Computed values

- Lu3InC (Pm-3m, cubic), (110) in-plane biaxial strain of -0.8%: r2SCAN cell volume per atom 21.4 Å³ per atom